Computed values

GW (G0W0@PBE) predicts that HfZrS4 (P-3m1) (under uniaxial strain of -2.4% in the [1-100] direction) has a calculated band gap of 1.42 eV. PBE+U gives Cu2InGaO4 (P-3m1) (remark: without LO-TO splitting) a top optical phonon of 687 cm⁻¹. PET-MAD-S 1.6 (machine-learned potential) gives Na2CuBi (Fm-3m) (under 8 GPa) a volume of 19.2 Å³ per atom. PET-OMat-S (machine-learned potential) gives InGa (C2/m) a volume of 23.6 Å³ per atom. GFN1-xTB (tight binding) gives In2PAs (P-4m2) an energy relative to the P3m1 structure of -9.24 meV/atom. DFT (r2SCAN) predicts that Ti12Pb2TlSn (P-6m2) has an energy of formation of -0.15 eV per atom. DFT (r2SCAN) gives SnSi2N4 (Imma) a volume of 9.9 Å³ per atom. PBE+D3 gives InGaS2 (P-6m2) (under uniaxial strain of -1.5% in the [0001] direction) a calculated smallest direct gap of 0.826 eV. DFT-LDA predicts that Zn3S2Se (P3m1) has a volume of 19.6 Å³ per atom. PET-OMat-S (machine-learned potential) gives TaNbRu6 (P4/mmm) (under uniaxial strain of +1.5% in the [100] direction) an energy relative to the unstrained cell of 1.966 meV/atom and a uniaxial stress, positive in tension of 2.873 GPa. AM05 gives low cristobalite (SiO2) an energy relative to the Cmcm structure of -29.69 meV/atom. PW91 predicts that FeCo3PdNi3 (P-4m2) has a net moment of 1.21 μB per atom.